First-principles data

According to rev-vdW-DF2, the reaction H2* → 2 H* on Ru(10-15) precovered with 2.4 (Cp) per nm² (1.69 nm² cell) (remark: this method missed its lab check on clean surfaces' barriers; the search may have missed a lower arrangement of the layer; the clean surface's cell may differ in width) has an E_TS(covered) − E_TS(clean), both relative to the gas phase of -0.03 eV.

At the r²SCAN+rVV10//rev-vdW-DF2 level, the reaction of adsorbed MoO₂Br₂ with adsorbed Si to give adsorbed MoO₂Br and adsorbed SiBr on Mo(110) pre-covered with 10.7 Si atoms per nm² (1.12 nm² of surface per periodic cell) (remark: the same calculation in rev-vdW-DF2 missed its lab check on clean surfaces' barriers; the surface itself rearranges; only an estimate, as no saddle converged) shows an E_TS(covered) − E_TS(clean), both relative to the gas phase of 2.80 eV.

At the RPBE//rev-vdW-DF2 level, the formation of 2 OH* from H₂O₂* on Rh(111) at a precoverage of 6.0 CH₃C nm⁻² (1.01 nm² of surface per periodic cell) (remark: the clean surface's value is doubtful) shows an E_TS(covered) − E_TS(clean), both relative to the gas phase of 0.26 eV.